{"compound": "Na4UO5", "space_group": "I4/m, no. 87", "method": "HSE", "volume [Å³ per atom]": 13}
{"compound": "ZrPtAu7", "space_group": "Imm2, no. 44", "method": "EAM (force field)", "volume [Å³ per atom]": 18}
{"compound": "Sr3Ru2O7", "space_group": "I4/mmm", "system": "+1% biaxial strain in the (110) plane", "method": "HISS", "largest spin moment on one atom [μB]": 1.309}
{"compound": "Lu2Cu2SrPbS6", "space_group": "Amm2, no. 38", "system": "keeping the Lu2Cu2SrPbSe6 lattice", "method": "HSE", "mean distance to the nearest neighbour [Å]": 2.559, "mean distance from the S site to its first shell of neighbours [Å]": 2.590}
{"compound": "RhPtAgAl", "space_group": "F-43m, no. 216", "system": "at a pressure of 10 GPa", "method": "r²SCAN", "lattice constant a [Å]": 6.129, "density [g/cm³]": 12.49, "mean distance to the nearest neighbour [Å]": 2.654, "shortest distance from Pt to its first shell of neighbours [Å]": 2.654, "longest distance from Pt to its first shell of neighbours [Å]": 2.654, "change in volume [%]": -4.652}
{"compound": "Ni3Sn", "space_group": "P63/mmc", "system": "at 4 GPa", "method": "LAK", "density of states within about 0.2 eV of the Fermi level [states/eV per atom]": 0.564}
{"compound": "SrRhHgGa2", "space_group": "P4/mmm", "method": "DFT-LDA", "volume [Å³ per atom]": 23}
{"compound": "C16H6Cl2N4", "space_group": "P21/c, no. 14", "system": "at a pressure of 2 GPa", "method": "DFT-LDA", "electron effective mass [electron masses]": 1.55}
{"compound": "PbCd2Se2Te", "space_group": "P3m1, no. 156", "system": "keeping the PbSn2Se2Te lattice", "method": "DFT-LDA", "density of states within about 0.2 eV of the Fermi level [states/eV per atom]": 0.080}
{"compound": "MgCdZn2O4", "space_group": "R3m, no. 160", "system": "+2% isotropic strain within the (11-20) plane", "method": "r²SCAN", "strain normal to the (11-20) plane [%]": -1.890}
{"compound": "Lu3TlC", "space_group": "Pm-3m, no. 221", "method": "DFT-LDA", "density of states within about 0.2 eV of the Fermi level [states/eV per atom]": 0.126}
{"compound": "CO2", "space_group": "Fm-3m, no. 225", "method": "MVS", "density of states within about 0.4 eV of the Fermi level [states/eV per atom]": 0.632}